HSE gives Ga4Al2PSb5 (P3m1, #156) a calculated minimum vertical band gap of 0.455 eV.
r²SCAN gives KBaP (F-43m, #216) (under biaxial strain of +2.4% in the (110) plane, other dimensions fixed) an average electron effective mass of 0.27 mₑ.
r²SCAN predicts that In4AlN5 (Cm) (-1.5% biaxial strain in the (001) plane) has an elastic strain energy of 4.638 meV/atom and a mean in-plane stress σ∥ (positive = tensile) of -3.311 GPa.
HSE gives La2FeTe (R-3m, #166) (with the lattice vectors of La2GaTe) a calculated VBM–CBM gap of 0.00 eV.
GGA-PBEsol gives YWN3 (C2/m) a formation energy per atom of -1.07 eV/atom.
WC predicts that Mn3Fe2Co (Pm, #6) has a net magnetization of 1.51 μB per atom.
DFT-LDA predicts that Pb2ZnO2Cl2 (C2/m, #12) has an average electron effective mass of 0.42 mₑ.
PBEsol+SOC predicts that rutile VO2 (P42/mnm) (-0.75% uniaxial strain along [110]) has a net magnetization of 0.33 μB per atom.